Computed values

crystal & space group & system & theory & remark & result \\
\hline
orthorhombic SrLaKSSe$_2$ & Cmcm & - & hybrid DFT (HSE06) & - & density 2.069 g/cm³; mean distance to the nearest neighbour 2.969 Å; lattice constant a 4.520 Å; lattice constant b 26.73 Å; lattice constant c 12.10 Å; mean distance from the K site to its 4 nearest neighbours 3.215 Å \\
SbVO4 & I41/amd & - & rSCAN & doubtful & mean electron mass 0.83 electron masses \\
trigonal Hf$_3$S$_3$Se$_2$Te & P3m1 & biaxial ε$_∥$ = +0.75%, (0001) plane & rVV10 & without LO-TO splitting & top optical phonon 299 cm⁻¹ \\
rhombohedral TiTa$_4$ & R-3m & biaxial ε$_∥$ = -1.2%, (0001) plane & DFT (r2SCAN) & - & volume 17.6 Å³ per atom \\
trigonal InSiS$_3$ & P-31m & - & DD-r2SCANH & - & calculated band gap 2.72 eV \\
cubic NbNiCuIn & F-43m & - & BLYP & without LO-TO splitting & top optical phonon 172 cm⁻¹ \\
orthorhombic CaPdGa$_2$Sn & Fmm2 & - & DFT (r2SCAN) & - & volume 21.2 Å³ per atom \\
Li2PdH6 & Fm-3m & - & DFT (r2SCAN) & - & mean electron mass 0.38 electron masses \\